DFT results

r2SCAN on an unrelaxed geometry taken from a crystal run on gaseous Cu(C7H10F6NO2)2 (C7H10F6NO2 has SMILES COCCNCC([O-])(C(F)(F)F)C(F)(F)F), from the crystal with space group P-1, 3 formula units per primitive cell finished: energy of the S = 3/2 state relative to the S = 1/2 state = 490 kJ/mol
r2SCAN on an unrelaxed geometry taken from a crystal run on gaseous Ru(acac)3, from the crystal with space group P21/c, 4 formula units per primitive cell, an ordered model of a disordered crystal finished: energy of the S = 3/2 state relative to the S = 1/2 state = 157 kJ/mol